Simulation summary

compound & space group & system & theory & remark & result & experiment \\
\hline
Te$_{3}$Zr$_{2}$ & #163 & - & r²SCAN & - & density 6.50 g/cm³; energy above competing phases 8 meV/atom; cohesive energy 4.71 eV/atom; states at Fermi level 0.45 per eV per atom & - \\
GeN$_{2}$Ti$_{4}$ & #63 & - & anisotropic Eliashberg theory in PBEsol & - & superconducting temperature by anisotropic Eliashberg theory 0.0 K & - \\
Ni3MnO6 & Cmmm & - & r2SCAN+U & - & net magnetic moment 0.50 μB/atom & - \\
HfMoN & P4/nmm & - & r²SCAN & - & bulk modulus 268 GPa & - \\
K$_{4}$O$_{5}$Re(1 0 0) slab & #79 & - & r²SCAN & - & surface energy 0.41 J/m2 & - \\
C$_{2}$K$_{2}$Pt & #164 & - & HSE06 & - & calculated least direct gap 1.66 eV & - \\
Fe$_{14}$GaGe & #65 & - & r²SCAN & - & volume 12.0 Å³/atom & - \\
GeSTh & #139 & - & r2SCAN+rVV10 & - & width of the hyperbolic range of photon energy 0.82 eV; chroma C* 1; lightness L* 68; redness a* 0.00; yellowness b* 1; least plasma energy over polarisations 1.27 eV & - \\
Fe5Pd4 & I4/mmm & - & r²SCAN & - & shear modulus 46 GPa; Young's modulus 128 GPa & - \\
Cr$_{2}$K$_{2}$MnS$_{6}$ & #12 & temperature: 300, mass of: K, mass: 300.0 & Boltzmann equation in r2SCAN, with K's mass set to 300 & without scattering by spins & lattice thermal conductivity along b at 300 K by the Boltzmann equation in r2SCAN, with one element's mass changed 7.16 W/(m K); lattice thermal conductivity along c at 300 K by the Boltzmann equation in r2SCAN, with one element's mass changed 1.72 W/(m K) & - \\
orthorhombic BaO$_{3}$Ti & - & - & an independent-particle absorption spectrum (r2SCAN, shifted to HSE06's gap) & - & calculated height of the onset of absorption above the band gap 0.48 eV; birefringence at 589 nm 0.080; refractive index at 589 nm 2.28 & size of the birefringence = 0.115 (orthorhombic, single crystal, 273 K, n_a - n_b, orthorhombic axes, a polar), refractive index = 2.395 (orthorhombic, at 589 nm, least principal value) \\
8H-CSi & - & - & HSE06 & - & lattice thermal conductivity in its best direction at 300 K by the Boltzmann equation in HSE06 432.98 W/(m K); rise in the lattice thermal conductivity in HSE06 at 300 K with one isotope of each element 13.9 % & - \\